{"formula": "monoclinic C8H6N2S6", "sg": "P2_1/c", "xc": "r²SCAN+rVV10", "hole mass (at 2° from the normal to the ab plane) [m_e]": 0.99, "hole mass (along b) [m_e]": 1.1, "hole mass (at 2° from a) [m_e]": 5.6}
{"formula": "monoclinic Tl2SnF4", "sg": "P2_1/m", "xc": "r²SCAN", "hole mass (along b) [m_e]": 0.54, "hole mass (along a) [m_e]": 2.4, "hole mass (normal to the ab plane) [m_e]": 6.4}
{"formula": "Ba3La2UP6", "sg": "C2/m", "xc": "r²SCAN+rVV10", "hole mass (at 7° from a) [m_e]": 1.2, "hole mass (at 7° from the normal to the ab plane) [m_e]": 1.7, "hole mass (along b) [m_e]": 1.7}
{"formula": "monoclinic Ba2ThTiS6", "sg": "C2/m", "xc": "r²SCAN+rVV10", "hole mass (along b) [m_e]": 0.63, "hole mass (at 4° from c) [m_e]": 1.2, "hole mass (at 4° from the normal to the bc plane) [m_e]": 8.1}
{"formula": "trigonal HgFePuO6", "sg": "P-31c", "xc": "r²SCAN+U", "hole mass (in the ab plane) [m_e]": 9.8, "hole mass (along c) [m_e]": 5.5}
{"formula": "SrPH", "sg": "P21/m", "xc": "r²SCAN", "hole mass (at 24° from the normal to the bc plane) [m_e]": 0.56, "hole mass (across that direction) [m_e]": 0.50}
{"formula": "monoclinic Na2In2TeS3", "sg": "C2", "xc": "r²SCAN+rVV10", "hole mass (at 13° from the normal to the bc plane) [m_e]": 0.49, "hole mass (along b) [m_e]": 1.4, "hole mass (at 13° from c) [m_e]": 1.6}
{"formula": "orthorhombic C7H8OS2", "sg": "Pca2_1", "xc": "r²SCAN+rVV10", "hole mass (along c) [m_e]": 1.5, "hole mass (along b) [m_e]": 3.0, "hole mass (along a) [m_e]": 24}